r²SCAN+rVV10 run on RuCp2 on bare ZrN(100), adsorbed as the whole molecule, 0.73 per square nanometre (remark: partly dissociated, with a bond stretched by over 18%) finished: shortest Ru-Zr bond length between adsorbate and surface = 2.77 Å, shortest C-Zr bond length between adsorbate and surface = 2.57 Å, shortest Ru-N bond length between adsorbate and surface = 1.98 Å, largest Δd(Ru-C) on adsorption = 1.575 Å, largest change in C-C bond length on adsorption = -0.035 Å, largest Δd(C-H) on adsorption = 0.012 Å